Calculated properties

Crystal, System, Functional, Remark, "Base-10 logarithm of the reaction probability per incident gas molecule at 300 °C, if not blocked by the layer"
the reaction Cu(P(CH3)3)(Cp)* → Cu(P(CH3)3)* + (Cp)* on Al-terminated θ-CuAl2(001) precovered with 3.3 (Cp) per nm², 1.83 nm² cell, harmonic transition-state theory on optB88-vdW//rev-vdW-DF2, "the same calculation in rev-vdW-DF2 missed its lab check on clean surfaces' barriers; the barrier may be far too high, as the path may not begin at the reactant's lowest pose; the surface itself rearranges; the layer rearranges into a higher form than its reference, and a lower one may exist; the search may have missed a lower arrangement of the layer; any barrier to entering the layer is left out; may be too fast, as any rise to the separated fragments isn't counted", -1.7